## trigonal Ag₂CaS₂ (P-3m1)
PBEsol results
lowest q = 0 optical phonon frequency ν_opt (minus sign if imaginary): 78.41 cm-1

## L21 GaPd₂Sc, (110) face, 11.1-Å-thick slab
PBEsol results
calculated electronic band gap: 0.00 eV

## monoclinic NiCs₂P₂S₆ (P2₁/c), neutral point defect S_P, 44-atom supercell
PBEsol results
cell spin magnetic moment: 7 μB
maximum site-projected spin moment: 1.227 μB

## orthorhombic Bi₃IrO₇ (Cmcm), point defect N_O (site 2 of 4), substitution level 1/28
PBEsol results
electronic density of states near the Fermi level (within about 0.4 eV): 0.303 states/eV per atom

## tetragonal AgPt₂Y₅ (I4/mcm), neutral point defect Y_Ag, 32-atom supercell
HSE06 results
electronic density of states near the Fermi level (within about 0.4 eV): 0.817 states/eV per atom

## monoclinic RuSbAs (P2₁/c), (010) face, 12.8-Å-thick slab
PBEsol results
E_vac − E_CBM: 4.78 eV

## cubic GaPtGe (F-43m)
PBEsol results
volume: 17.6 Å³ per atom

## CsVS2 (C2/c), (001) surface, 10.3 Å film
r²SCAN+SOC results
maximum site-projected spin moment: 2.054 μB
largest orbital moment magnitude on any atom: 0.027 μB

## monoclinic ordered Hf₀.₈Zr₀.₂Se₂ (C2/m)
PET-OMAD-S+D3(BJ) (machine-learned potential) results
Hill shear modulus: 32.62 GPa
modulus of elasticity (Hill average): 78.20 GPa
Hill-averaged Poisson ratio: 0.199

## cubic ZrPbF₆ (Fm-3m)
HSE06 results
calculated electronic band gap: 6.91 eV

## triclinic Ag₂Au₅ (P-1), neutral point defect V_Au (next to 3 Ag and 9 Au), 28-atom supercell
r2SCAN results
electronic density of states near the Fermi level (within about 0.4 eV): 0.259 states/eV per atom

## monoclinic ordered Cs₁.₅Rb₀.₅PdSe₂ (Cm)
HSE06 results
formation energy per atom: -1.04 eV atom⁻¹

## monoclinic CaSb₂O₄ (C2/m)
HSE06+D3(BJ) results
calculated electronic band gap: 3.67 eV

## YPt6B2 (P-31m), Ga substituting for B, 1 in 6
r2SCAN results
lattice parameter along the a axis: 5.559 Å
c lattice constant: 5.670 Å
mean distance between the dopant and its 6 nearest neighbours: 2.372 Å
change in average atomic volume: 3.091 %

## SrCa2Zn2 (I4/mmm)
MACE-MPA-0 (machine-learned potential) results
Hill shear modulus: 9.63 GPa
modulus of elasticity (Hill average): 25.49 GPa
elastic modulus C11: 28.54 GPa
elastic modulus C12: 21.19 GPa
elastic modulus C13: 19.53 GPa
elastic modulus C33: 41.84 GPa

## monoclinic ordered Sn₀.₅Ge₀.₁Si₀.₄ (Cm), point defect P_Si (next to 4 Sn), substitution level 1/12
r2SCAN results
calculated largest energy gap near the Fermi level: 0.259 eV
calculated E_LUMO − E_HOMO: 0.000 eV

## tetragonal NbGaO₄ (I4₁md), neutral point defect V_Ga, 36-atom supercell
r2SCAN results
cell spin magnetic moment: 3 μB
maximum site-projected spin moment: 0.769 μB

## tetragonal Sc₂Sr₂BaO₆ (I4/mmm)
HSE06 results
calculated electronic band gap: 3.38 eV

## tetragonal AlPt₈ (I4/mmm), (100) face, 16.5-Å-thick slab
SG4 results
remark: doubtful: it includes the strain energy of another functional's geometry
specific surface energy: 2.51 J m⁻²

## triclinic Be₂Sn₂P₂BiSb (P1)
PBEsol results
electronic density of states near the Fermi level (within about 0.4 eV): 0.068 states/eV per atom
mixing energy relative to BeSnPBi and BeSnPSb in the Cc structure: 1.109 meV/atom

## Sn₂HfS₃Se₃, sheet
rVV10 results
IP: 6.10 eV

## trigonal W₅Ta₄ (P-3m1), (10-10) face, 15.7-Å-thick slab
BLYP results
remark: doubtful: it includes the strain energy of another functional's geometry
specific surface energy: 2.74 J m⁻²

## Cd3Zn2S5 (Imm2), (100) surface, 7.9 Å film
HSE06 results
calculated electronic band gap: 2.92 eV

## tetragonal Zn₂AgBO₄ (I-42m)
PBEsol results
volume: 10.4 Å³ per atom